Calculations on MoK3F7 in Cm with DFT-HSE06 yield a magnitude of the largest Mo magnetic moment within atomic spheres of 1.17 μB.

Calculations on rhombohedral Ca3SiO5 in R3m with DFT-HSE06 yield a computed band gap of 4.82 eV.

Calculations on LaCa3P3 in P213 with DFT-HSE06 yield a computed E_g^dir of 1.89 eV and a computed electronic band gap E_g with SOC included of 1.87 eV.

With r2SCAN+rVV10, we obtain for Na2Ca3Cl8 in C2/m a band-gap shift per unit pressure of 189 meV/GPa, a computed hydrostatic deformation potential of the gap (dE_g/dlnV) of -2.32 eV, a computed derivative of the smallest direct gap with respect to ln V of -1.96 eV and a bulk modulus −V(∂P/∂V) of 12.3 GPa.

Calculations on Ca2CrNb2O8 in P-1 with r2SCAN+U yield an electron DOS mass m_de of 8.0 m0, a N_c at 300 K of 5.6e+20 per cm³, a ΔE to next CB (same spin) of 0.09 eV, a density of states effective mass of holes of 27 m0, a valence-band effective DOS at 300 K of 3.6e+21 per cm³ and a spacing between the uppermost valence band and the next one of like spin of 0.48 eV.

Calculations on VNiCsBr6 in C2 with r2SCAN+U+rVV10 yield a local magnetic moment on Ni of 1.63 μB and a local magnetic moment on V of -1.85 μB.

With DFT-r2SCAN, we obtain for MgPbK2O4 in P2/m an electron DOS mass m_de of 0.39 m0, a N_c at 300 K of 6.1e+18 per cm³, a spacing of the two lowest CBs of 3.88 eV, a hole effective mass m_h* of 2.3 m0, a density of states effective mass of holes of 2.6 m0 and a valence-band effective DOS at 300 K of 1e+20 per cm³.

Calculations on Au2Ag2Ca3 in Cmmm with DFT-r2SCAN yield a bulk modulus K of 47 GPa.

Calculations on IrMgCl6 in C2 with DFT-HSE06 yield a magnitude of the largest Ir magnetic moment within atomic spheres of 0.60 μB.

Calculations on MnAgTlBr5 in C2/c with r2SCAN+U+rVV10 yield a magnitude of the Ag spin magnetic moment with spin-orbit coupling of 0.16 μB, a magnitude of the Mn spin magnetic moment with spin-orbit coupling of 4.31 μB and a net spin magnetic moment including spin–orbit interaction of 4.02 μB per formula unit.

Calculations on InNiMg in Pnma with DFT-r2SCAN yield a wavelength of the reflectance dip of 420 nm and a R at the reflectance dip of 42 %.

With DFT-r2SCAN, we obtain for Zn3PdCa2 in R-3m a NN Zn–Zn separation of 2.70 Å, a minimum Pd–Zn interatomic distance of 2.75 Å and a minimum Ca–Pd interatomic distance of 3.17 Å.